With DFT-r2SCAN, we obtain for a (010)-cut slab of Hf$_{2}$ZnSi (ca. 9 Å thick, in the ordered crystal's own setting) a density of states N(E) averaged over approximately E$_{F}$ ± 0.2 eV of 0.767 states/eV per atom.
With GAM, we obtain for the neutral copper vacancy in CaScCuS$_{2}$Te (Cmcm) (36-atom supercell, elemental reference states) (remark: doubtful: it includes the strain energy of another functional's geometry) a formation energy of -0.4 eV.